| compound | space group | method | theoretical band-gap energy [eV] |
|---|---|---|---|
| Na2PdBr6 | P2_1/c, #14 | r²SCAN+rVV10 | 1.25 |